Within PBEsol ΔSCF on r²SCAN+rVV10 geometries, a Cl atom (in Cl3Zr; bonded to Zr, and to 2 Zn of the surface) of reacted ZrCl4 (split into Cl3F2Zr (with F2 from the slab, on O and Zn) and Cl (on Zn)) on fluorinated wurtzite-phase ZnO(10-10) carrying 11.9 F/nm² (coverage 0.75 per nm²) (remark: its lab check passed, but had no case like this; the surface is metastable, as it has a lower form; other products may be lower) is found to have a binding energy Eb of the chlorine 2p3/2 level with respect to the vacuum level of the surface without adsorbates (calibrated to one measured line) of 205.74 eV.